crystal, space group, case, theory, area fraction of {100} facets in the Wulff shape [%]
fluorite-type cobalt disilicide, Fm-3m, -, r2SCAN, 1.1
nitratine (nitrate of soda), R-3c, face: (1 0 0), r2SCAN, 0.0
cubic Zr₇Te, Fm-3m, -, r2SCAN, 24.2
Ti7Te, Fm-3m, face: (1 0 0), PBEsol, 24.5